* Cd2HgS2Te in Imm2: MACE-MPA-0 (machine-learned potential) (remark: without LO-TO splitting) top zone-centre optical mode 244 1/cm
* CdZrO3 in R-3c: DFT (PBEsol) (remark: without LO-TO splitting) top zone-centre optical mode 750 1/cm
* C4H12Br6O4Ta2 in P-1, 0.5 GPa: r2SCAN+D3(BJ) (remark: without LO-TO splitting) top zone-centre optical mode 3178 1/cm
* HgGe2SnS4 in Cmmm: PET-MAD-S 1.6 (machine-learned potential) (remark: without LO-TO splitting) top zone-centre optical mode 214 1/cm
* V2Ru in P-3m1: MACE-MPA-0 (machine-learned potential) (remark: without LO-TO splitting) top zone-centre optical mode 260 1/cm
* TaWIrRh5 in Amm2: PET-OMat-S (machine-learned potential) (remark: without LO-TO splitting) top zone-centre optical mode 249 1/cm
* TiRhCuSn in F-43m: PET-MAD-S 1.6 (machine-learned potential) (remark: without LO-TO splitting) top zone-centre optical mode 205 1/cm
* Ru4Cu2NiAl7 in C2/m: PET-OMat-S (machine-learned potential) (remark: without LO-TO splitting) top zone-centre optical mode 370 1/cm